Calculated properties

Q: What does DFT-HSE06 give for a C interstitial adjacent to a F interstitial in c-silicon (charge 0, spin 1/2, about Cs symmetry, nucleus: Si with 1 C at 1.85 Å and 3 Si at 2.34 to 2.46 Å, 1.85 Å from the atom with the most spin) (remark: sensitive to the k-mesh; the isotropic part lacks core polarization)?
A: The weakest principal silicon-29 hyperfine coupling is 31.5 MHz, the ²⁹Si principal hyperfine coupling constant (intermediate in magnitude) is 33.2 MHz and the largest-magnitude principal component of A(²⁹Si) is 33.2 MHz.